Simulation summary

According to SG4, HfRuRhIn (space group F-43m) has an atomic volume of 16.2 Å³ per atom.

At the r2SCAN meta-GGA level, tetragonal Au5IrCr2 (space group I4/mmm, no. 139) shows an atomic volume of 16.3 Å³ per atom.